Relaxed structures from a DFT study of Al(CH3)3 adsorbed on Al/Cu-terminated η2-CuAl(001) (axes b < c < a)

They can include metastable forms and reference structures, such as a clean host or a free molecule. Learned potentials proposed many of the starting structures, and made any amorphous part.

A slab (Al61C3Cu55H9), relaxed in rev-vdW-DF2 with the first 80 atoms held:
128
Lattice="11.861 0 0 -5.7262 10.3872 0 0 0 30" pbc="T T F"
Al 3.222 1.439 6
Cu 5.719 1.651 6.026
Al -0.295 3.516 6
Cu 2.202 3.728 6.026
Al 8.048 5.594 6
Cu -1.315 5.806 6.026
Al 4.531 7.671 6
Cu 7.028 7.883 6.026
Al 1.013 9.749 6
Cu 3.511 9.961 6.026
Al 8.217 1.863 6.053
Al 4.699 3.94 6.053
Al 1.182 6.018 6.053
Al -2.335 8.095 6.053
Al 6.008 10.173 6.053
Cu 1.074 1.818 7.314
Cu 9.417 3.895 7.314
Cu 5.9 5.973 7.314
Cu 2.382 8.05 7.314
Cu -1.135 10.128 7.314
Cu 10.333 1.429 7.399
Cu 6.815 3.507 7.399
Cu 3.298 5.584 7.399
Cu -0.219 7.662 7.399
Cu -3.737 9.739 7.399
Al 5.745 1.694 8.638
Al 2.228 3.772 8.638
Al -1.29 5.849 8.638
Al 7.054 7.926 8.638
Al 3.536 10.004 8.638
Al 2.954 0.985 8.86
Al -0.563 3.063 8.86
Al 7.78 5.14 8.86
Al 4.263 7.217 8.86
Al 0.745 9.295 8.86
Al 0.163 0.276 9.083
Al 8.507 2.353 9.083
Al 4.989 4.431 9.083
Al 1.472 6.508 9.083
Al -2.046 8.586 9.083
Cu 7.436 0.541 10.321
Cu 3.919 2.618 10.321
Cu 0.401 4.696 10.321
Cu -3.116 6.773 10.321
Cu 5.227 8.851 10.321
Cu 4.834 0.152 10.406
Cu 1.317 2.229 10.406
Cu -2.201 4.307 10.406
Cu 6.143 6.384 10.406
Cu 2.625 8.462 10.406
Al 9.552 0.107 11.668
Cu 0.189 0.319 11.694
Al 2.686 0.531 11.72
Al 6.035 2.185 11.668
Cu 8.532 2.397 11.694
Al -0.832 2.608 11.72
Al 2.517 4.262 11.668
Cu 5.015 4.474 11.694
Al 7.512 4.686 11.72
Al -1 6.34 11.668
Cu 1.497 6.551 11.694
Al 3.995 6.763 11.72
Al -4.518 8.417 11.668
Cu -2.02 8.629 11.694
Al 0.477 8.841 11.72
Cu 7.404 0.486 12.982
Cu 3.886 2.564 12.982
Cu 0.369 4.641 12.982
Cu -3.148 6.718 12.982
Cu 5.195 8.796 12.982
Cu 4.802 0.097 13.067
Cu 1.284 2.175 13.067
Cu -2.233 4.252 13.067
Cu 6.111 6.33 13.067
Cu 2.593 8.407 13.067
Al 0.214 0.362 14.305
Al 8.557 2.44 14.305
Al 5.04 4.517 14.305
Al 1.523 6.595 14.305
Al -1.995 8.672 14.305
Al 5.784 1.773 14.537
Al 7.105 7.998 14.537
Al 3.576 10.072 14.533
Al 2.263 3.805 14.577
Al -1.277 5.896 14.576
Al -0.548 3.089 14.707
Al 3.012 1.019 14.752
Al 7.782 5.207 14.752
Al 4.292 7.277 14.759
Al 0.782 9.35 14.759
Cu 10.252 1.293 16.039
Cu 6.753 3.375 16.078
Cu 0.661 5.135 16.108
Cu 3.216 5.454 16.071
Cu -0.294 7.527 16.07
Cu -3.822 9.62 16.079
Cu 7.7 1.002 16.194
Cu 4.161 3.103 16.23
Cu -2.808 7.219 16.23
Cu 5.503 9.304 16.194
Al 0.599 1.048 17.136
Al 8.972 3.107 17.136
Al 5.459 5.188 17.082
Al 1.914 7.257 17.083
Al -1.609 9.363 17.082
Cu -0.472 3.219 17.167
Cu 3.029 1.2 17.257
Al 5.51 1.345 17.32
Cu 7.933 5.309 17.257
Cu 4.373 7.388 17.265
Al 6.861 7.552 17.32
Cu 0.842 9.474 17.266
Al 3.32 9.639 17.316
Al 1.994 3.493 17.551
Al -1.421 5.511 17.552
H 3.155 4.523 19.206
H -1.052 7.031 19.208
Al 0.001 4.019 19.344
C 2.178 4.2 19.61
C -0.895 6.013 19.61
H 1.889 5.099 20.19
H 0.023 6.17 20.211
H 2.38 3.385 20.322
H -1.724 5.807 20.304
H -0.068 2.166 21.12
H -1.587 3.084 21.135
C -0.493 3.18 21.051
H -0.135 3.755 21.921

A slab (Al61C3Cu55H9), relaxed in rev-vdW-DF2 with the first 80 atoms held:
128
Lattice="11.861 0 0 -5.7262 10.3872 0 0 0 30" pbc="T T F"
Al 3.222 1.439 6
Cu 5.719 1.651 6.026
Al -0.295 3.516 6
Cu 2.202 3.728 6.026
Al 8.048 5.594 6
Cu -1.315 5.806 6.026
Al 4.531 7.671 6
Cu 7.028 7.883 6.026
Al 1.013 9.749 6
Cu 3.511 9.961 6.026
Al 8.217 1.863 6.053
Al 4.699 3.94 6.053
Al 1.182 6.018 6.053
Al -2.335 8.095 6.053
Al 6.008 10.173 6.053
Cu 1.074 1.818 7.314
Cu 9.417 3.895 7.314
Cu 5.9 5.973 7.314
Cu 2.382 8.05 7.314
Cu -1.135 10.128 7.314
Cu 10.333 1.429 7.399
Cu 6.815 3.507 7.399
Cu 3.298 5.584 7.399
Cu -0.219 7.662 7.399
Cu -3.737 9.739 7.399
Al 5.745 1.694 8.638
Al 2.228 3.772 8.638
Al -1.29 5.849 8.638
Al 7.054 7.926 8.638
Al 3.536 10.004 8.638
Al 2.954 0.985 8.86
Al -0.563 3.063 8.86
Al 7.78 5.14 8.86
Al 4.263 7.217 8.86
Al 0.745 9.295 8.86
Al 0.163 0.276 9.083
Al 8.507 2.353 9.083
Al 4.989 4.431 9.083
Al 1.472 6.508 9.083
Al -2.046 8.586 9.083
Cu 7.436 0.541 10.321
Cu 3.919 2.618 10.321
Cu 0.401 4.696 10.321
Cu -3.116 6.773 10.321
Cu 5.227 8.851 10.321
Cu 4.834 0.152 10.406
Cu 1.317 2.229 10.406
Cu -2.201 4.307 10.406
Cu 6.143 6.384 10.406
Cu 2.625 8.462 10.406
Al 9.552 0.107 11.668
Cu 0.189 0.319 11.694
Al 2.686 0.531 11.72
Al 6.035 2.185 11.668
Cu 8.532 2.397 11.694
Al -0.832 2.608 11.72
Al 2.517 4.262 11.668
Cu 5.015 4.474 11.694
Al 7.512 4.686 11.72
Al -1 6.34 11.668
Cu 1.497 6.551 11.694
Al 3.995 6.763 11.72
Al -4.518 8.417 11.668
Cu -2.02 8.629 11.694
Al 0.477 8.841 11.72
Cu 7.404 0.486 12.982
Cu 3.886 2.564 12.982
Cu 0.369 4.641 12.982
Cu -3.148 6.718 12.982
Cu 5.195 8.796 12.982
Cu 4.802 0.097 13.067
Cu 1.284 2.175 13.067
Cu -2.233 4.252 13.067
Cu 6.111 6.33 13.067
Cu 2.593 8.407 13.067
Al 0.214 0.362 14.305
Al 8.557 2.44 14.305
Al 5.04 4.517 14.305
Al 1.523 6.595 14.305
Al -1.995 8.672 14.305
Al 5.797 1.769 14.515
Al -1.242 5.916 14.534
Al 7.095 7.994 14.538
Al 3.575 10.073 14.538
Al 2.236 3.806 14.588
Al -0.57 3.122 14.737
Al 3.01 1.018 14.753
Al 7.807 5.194 14.758
Al 4.299 7.271 14.761
Al 0.78 9.348 14.756
Cu 10.261 1.29 16.078
Cu 4.155 3.07 16.126
Cu 6.729 3.367 16.083
Cu 3.223 5.444 16.07
Cu -0.303 7.533 16.072
Cu -3.814 9.612 16.062
Cu 7.694 0.996 16.2
Cu 0.696 5.132 16.208
Cu -2.848 7.216 16.182
Cu 5.5 9.309 16.199
Al 0.63 1.047 17.128
Al 8.952 3.087 17.11
Al 5.425 5.168 17.105
Al 1.911 7.263 17.083
Al -1.631 9.31 17.146
Cu -0.444 3.228 17.228
Cu 3.06 1.159 17.261
Al 5.491 1.318 17.297
Cu 7.885 5.304 17.262
Al -1.491 5.466 17.313
Cu 4.364 7.388 17.267
Al 6.839 7.554 17.322
Cu 0.831 9.47 17.262
Al 3.311 9.636 17.32
Al 2.054 3.454 17.6
H 2.338 5.112 19.308
Al 3.412 2.027 19.554
C 2.289 4.049 19.604
H 5.723 3.355 19.676
H 1.323 3.873 20.099
H 5.941 1.677 20.212
C 5.232 2.523 20.209
H 3.076 4.006 20.384
H 1.202 1.017 20.489
C 2.256 1.026 20.807
H -3.141 10.364 20.881
H 5.131 2.835 21.266
H 2.301 1.46 21.82

A slab (Al61C3Cu55H9), relaxed in rev-vdW-DF2 with the first 80 atoms held:
128
Lattice="11.861 0 0 -5.7262 10.3872 0 0 0 30" pbc="T T F"
Al 3.222 1.439 6
Cu 5.719 1.651 6.026
Al -0.295 3.516 6
Cu 2.202 3.728 6.026
Al 8.048 5.594 6
Cu -1.315 5.806 6.026
Al 4.531 7.671 6
Cu 7.028 7.883 6.026
Al 1.013 9.749 6
Cu 3.511 9.961 6.026
Al 8.217 1.863 6.053
Al 4.699 3.94 6.053
Al 1.182 6.018 6.053
Al -2.335 8.095 6.053
Al 6.008 10.173 6.053
Cu 1.074 1.818 7.314
Cu 9.417 3.895 7.314
Cu 5.9 5.973 7.314
Cu 2.382 8.05 7.314
Cu -1.135 10.128 7.314
Cu 10.333 1.429 7.399
Cu 6.815 3.507 7.399
Cu 3.298 5.584 7.399
Cu -0.219 7.662 7.399
Cu -3.737 9.739 7.399
Al 5.745 1.694 8.638
Al 2.228 3.772 8.638
Al -1.29 5.849 8.638
Al 7.054 7.926 8.638
Al 3.536 10.004 8.638
Al 2.954 0.985 8.86
Al -0.563 3.063 8.86
Al 7.78 5.14 8.86
Al 4.263 7.217 8.86
Al 0.745 9.295 8.86
Al 0.163 0.276 9.083
Al 8.507 2.353 9.083
Al 4.989 4.431 9.083
Al 1.472 6.508 9.083
Al -2.046 8.586 9.083
Cu 7.436 0.541 10.321
Cu 3.919 2.618 10.321
Cu 0.401 4.696 10.321
Cu -3.116 6.773 10.321
Cu 5.227 8.851 10.321
Cu 4.834 0.152 10.406
Cu 1.317 2.229 10.406
Cu -2.201 4.307 10.406
Cu 6.143 6.384 10.406
Cu 2.625 8.462 10.406
Al 9.552 0.107 11.668
Cu 0.189 0.319 11.694
Al 2.686 0.531 11.72
Al 6.035 2.185 11.668
Cu 8.532 2.397 11.694
Al -0.832 2.608 11.72
Al 2.517 4.262 11.668
Cu 5.015 4.474 11.694
Al 7.512 4.686 11.72
Al -1 6.34 11.668
Cu 1.497 6.551 11.694
Al 3.995 6.763 11.72
Al -4.518 8.417 11.668
Cu -2.02 8.629 11.694
Al 0.477 8.841 11.72
Cu 7.404 0.486 12.982
Cu 3.886 2.564 12.982
Cu 0.369 4.641 12.982
Cu -3.148 6.718 12.982
Cu 5.195 8.796 12.982
Cu 4.802 0.097 13.067
Cu 1.284 2.175 13.067
Cu -2.233 4.252 13.067
Cu 6.111 6.33 13.067
Cu 2.593 8.407 13.067
Al 0.214 0.362 14.305
Al 8.557 2.44 14.305
Al 5.04 4.517 14.305
Al 1.523 6.595 14.305
Al -1.995 8.672 14.305
Al 5.786 1.762 14.538
Al 2.267 3.839 14.542
Al -1.253 5.923 14.534
Al 3.574 10.085 14.517
Al 7.081 7.952 14.586
Al 7.835 5.162 14.736
Al 2.985 1.04 14.761
Al -0.53 3.113 14.758
Al 4.264 7.281 14.751
Al 0.774 9.351 14.757
Cu 10.249 1.288 16.083
Cu 6.727 3.378 16.078
Cu 3.226 5.457 16.065
Cu -0.294 7.528 16.074
Cu 5.503 9.277 16.113
Cu -3.825 9.602 16.078
Cu 7.706 0.987 16.2
Cu 4.188 3.08 16.2
Cu 0.659 5.146 16.183
Cu -2.877 7.239 16.201
Al 0.598 1.021 17.094
Al 8.932 3.098 17.11
Al 5.441 5.218 17.131
Al 1.907 7.224 17.141
Al -1.605 9.329 17.097
Cu 7.866 5.325 17.227
Cu 3.052 1.159 17.265
Al 5.527 1.317 17.317
Cu -0.472 3.236 17.262
Al 2.005 3.408 17.327
Al -1.531 5.489 17.312
Cu 4.367 7.4 17.259
Cu 0.855 9.455 17.264
Al 3.329 9.604 17.299
Al 6.865 7.636 17.596
H -3.612 7.725 19.504
Al 4.958 8.068 19.568
C 7.27 8.231 19.576
H 10.778 0.335 19.683
H -4.4 9.31 19.662
C 4.63 9.896 20.28
H 3.556 10.107 20.416
H 5.085 5.624 20.461
H 6.907 7.863 20.556
H 3.464 6.298 20.712
C 4.54 6.537 20.752
H 5.09 9.957 21.283
H 4.789 6.757 21.804

A slab (Al61C3Cu55H9), relaxed in rev-vdW-DF2 with the first 80 atoms held:
128
Lattice="11.861 0 0 -5.7262 10.3872 0 0 0 30" pbc="T T F"
Al 3.222 1.439 6
Cu 5.719 1.651 6.026
Al -0.295 3.516 6
Cu 2.202 3.728 6.026
Al 8.048 5.594 6
Cu -1.315 5.806 6.026
Al 4.531 7.671 6
Cu 7.028 7.883 6.026
Al 1.013 9.749 6
Cu 3.511 9.961 6.026
Al 8.217 1.863 6.053
Al 4.699 3.94 6.053
Al 1.182 6.018 6.053
Al -2.335 8.095 6.053
Al 6.008 10.173 6.053
Cu 1.074 1.818 7.314
Cu 9.417 3.895 7.314
Cu 5.9 5.973 7.314
Cu 2.382 8.05 7.314
Cu -1.135 10.128 7.314
Cu 10.333 1.429 7.399
Cu 6.815 3.507 7.399
Cu 3.298 5.584 7.399
Cu -0.219 7.662 7.399
Cu -3.737 9.739 7.399
Al 5.745 1.694 8.638
Al 2.228 3.772 8.638
Al -1.29 5.849 8.638
Al 7.054 7.926 8.638
Al 3.536 10.004 8.638
Al 2.954 0.985 8.86
Al -0.563 3.063 8.86
Al 7.78 5.14 8.86
Al 4.263 7.217 8.86
Al 0.745 9.295 8.86
Al 0.163 0.276 9.083
Al 8.507 2.353 9.083
Al 4.989 4.431 9.083
Al 1.472 6.508 9.083
Al -2.046 8.586 9.083
Cu 7.436 0.541 10.321
Cu 3.919 2.618 10.321
Cu 0.401 4.696 10.321
Cu -3.116 6.773 10.321
Cu 5.227 8.851 10.321
Cu 4.834 0.152 10.406
Cu 1.317 2.229 10.406
Cu -2.201 4.307 10.406
Cu 6.143 6.384 10.406
Cu 2.625 8.462 10.406
Al 9.552 0.107 11.668
Cu 0.189 0.319 11.694
Al 2.686 0.531 11.72
Al 6.035 2.185 11.668
Cu 8.532 2.397 11.694
Al -0.832 2.608 11.72
Al 2.517 4.262 11.668
Cu 5.015 4.474 11.694
Al 7.512 4.686 11.72
Al -1 6.34 11.668
Cu 1.497 6.551 11.694
Al 3.995 6.763 11.72
Al -4.518 8.417 11.668
Cu -2.02 8.629 11.694
Al 0.477 8.841 11.72
Cu 7.404 0.486 12.982
Cu 3.886 2.564 12.982
Cu 0.369 4.641 12.982
Cu -3.148 6.718 12.982
Cu 5.195 8.796 12.982
Cu 4.802 0.097 13.067
Cu 1.284 2.175 13.067
Cu -2.233 4.252 13.067
Cu 6.111 6.33 13.067
Cu 2.593 8.407 13.067
Al 0.214 0.362 14.305
Al 8.557 2.44 14.305
Al 5.04 4.517 14.305
Al 1.523 6.595 14.305
Al -1.995 8.672 14.305
Al 5.792 1.765 14.533
Al 2.264 3.832 14.531
Al -1.257 5.91 14.536
Al 7.088 7.99 14.531
Al 3.572 10.066 14.579
Al 7.803 5.185 14.728
Al 4.305 7.245 14.726
Al 0.75 9.35 14.735
Al 2.993 1.038 14.751
Al -0.544 3.095 14.763
Cu 6.756 3.368 16.08
Cu 3.211 5.448 16.06
Cu -0.304 7.523 16.069
Cu -3.81 9.602 16.057
Cu 7.702 0.971 16.174
Cu 10.205 1.293 16.235
Cu 4.191 3.063 16.172
Cu 0.652 5.141 16.17
Cu -2.859 7.228 16.168
Cu 5.471 9.305 16.178
Al 0.658 1.053 17.008
Al 5.413 5.156 17.106
Al 1.908 7.254 17.112
Al -1.619 9.313 17.118
Cu 7.852 5.339 17.215
Cu 4.353 7.377 17.213
Cu 0.832 9.454 17.227
Cu 3.074 1.157 17.259
Al 5.536 1.311 17.311
Cu -0.483 3.245 17.261
Al 2.015 3.415 17.314
Al -1.554 5.441 17.288
Al 6.813 7.57 17.315
Al 8.825 3.075 17.397
Al 3.32 9.642 17.492
Al 10.185 1.37 18.907
H 8.157 3.592 19.468
C 8.543 2.562 19.569
H 2.775 9.238 19.599
H 7.676 1.904 19.723
C 3.644 9.917 19.655
H 4.518 9.314 19.941
H 0.651 0.816 19.996
C -0.193 1.489 20.224
H 0.219 2.509 20.274
H 9.095 0.172 20.512
H 9.117 2.629 20.514
H -0.568 1.212 21.226

A slab (Al61C3Cu55H9), relaxed in rev-vdW-DF2 with the first 80 atoms held:
128
Lattice="11.861 0 0 -5.7262 10.3872 0 0 0 30" pbc="T T F"
Al 3.222 1.439 6
Cu 5.719 1.651 6.026
Al -0.295 3.516 6
Cu 2.202 3.728 6.026
Al 8.048 5.594 6
Cu -1.315 5.806 6.026
Al 4.531 7.671 6
Cu 7.028 7.883 6.026
Al 1.013 9.749 6
Cu 3.511 9.961 6.026
Al 8.217 1.863 6.053
Al 4.699 3.94 6.053
Al 1.182 6.018 6.053
Al -2.335 8.095 6.053
Al 6.008 10.173 6.053
Cu 1.074 1.818 7.314
Cu 9.417 3.895 7.314
Cu 5.9 5.973 7.314
Cu 2.382 8.05 7.314
Cu -1.135 10.128 7.314
Cu 10.333 1.429 7.399
Cu 6.815 3.507 7.399
Cu 3.298 5.584 7.399
Cu -0.219 7.662 7.399
Cu -3.737 9.739 7.399
Al 5.745 1.694 8.638
Al 2.228 3.772 8.638
Al -1.29 5.849 8.638
Al 7.054 7.926 8.638
Al 3.536 10.004 8.638
Al 2.954 0.985 8.86
Al -0.563 3.063 8.86
Al 7.78 5.14 8.86
Al 4.263 7.217 8.86
Al 0.745 9.295 8.86
Al 0.163 0.276 9.083
Al 8.507 2.353 9.083
Al 4.989 4.431 9.083
Al 1.472 6.508 9.083
Al -2.046 8.586 9.083
Cu 7.436 0.541 10.321
Cu 3.919 2.618 10.321
Cu 0.401 4.696 10.321
Cu -3.116 6.773 10.321
Cu 5.227 8.851 10.321
Cu 4.834 0.152 10.406
Cu 1.317 2.229 10.406
Cu -2.201 4.307 10.406
Cu 6.143 6.384 10.406
Cu 2.625 8.462 10.406
Al 9.552 0.107 11.668
Cu 0.189 0.319 11.694
Al 2.686 0.531 11.72
Al 6.035 2.185 11.668
Cu 8.532 2.397 11.694
Al -0.832 2.608 11.72
Al 2.517 4.262 11.668
Cu 5.015 4.474 11.694
Al 7.512 4.686 11.72
Al -1 6.34 11.668
Cu 1.497 6.551 11.694
Al 3.995 6.763 11.72
Al -4.518 8.417 11.668
Cu -2.02 8.629 11.694
Al 0.477 8.841 11.72
Cu 7.404 0.486 12.982
Cu 3.886 2.564 12.982
Cu 0.369 4.641 12.982
Cu -3.148 6.718 12.982
Cu 5.195 8.796 12.982
Cu 4.802 0.097 13.067
Cu 1.284 2.175 13.067
Cu -2.233 4.252 13.067
Cu 6.111 6.33 13.067
Cu 2.593 8.407 13.067
Al 0.214 0.362 14.305
Al 8.557 2.44 14.305
Al 5.04 4.517 14.305
Al 1.523 6.595 14.305
Al -1.995 8.672 14.305
Al 5.782 1.752 14.537
Al 2.263 3.832 14.532
Al -1.251 5.924 14.532
Al 3.576 10.065 14.531
Al 7.091 7.988 14.579
Al 7.827 5.171 14.737
Al 4.267 7.268 14.726
Al 0.774 9.337 14.728
Al 2.973 1.018 14.762
Al -0.536 3.123 14.751
Cu 10.248 1.299 16.058
Cu 6.736 3.367 16.069
Cu 3.222 5.442 16.06
Cu -0.312 7.542 16.078
Cu 7.71 0.986 16.168
Cu 4.188 3.053 16.171
Cu 0.66 5.149 16.172
Cu -2.868 7.214 16.174
Cu 5.507 9.284 16.178
Cu -3.794 9.562 16.235
Al 0.604 1.084 17.009
Al 8.937 3.079 17.118
Al 5.432 5.173 17.112
Al 1.903 7.229 17.106
Cu 7.877 5.295 17.23
Cu 4.359 7.375 17.212
Cu 0.886 9.454 17.214
Cu 3.076 1.144 17.26
Al 5.517 1.266 17.289
Cu -0.47 3.25 17.26
Al 2.019 3.413 17.314
Al -1.525 5.481 17.31
Al 3.341 9.621 17.315
Al -1.565 9.213 17.394
Al 6.841 7.565 17.494
Al -3.71 9.585 18.908
H -0.791 8.85 19.458
H 6.708 6.915 19.6
C -1.881 8.707 19.565
H -2.052 7.632 19.716
C 6.914 7.999 19.655
H 5.975 8.497 19.938
H 0.436 0.988 20.005
C 1.429 0.561 20.228
H 2.134 1.404 20.276
H -4.251 8.05 20.512
H -2.084 9.243 20.513
H 1.367 0.098 21.229
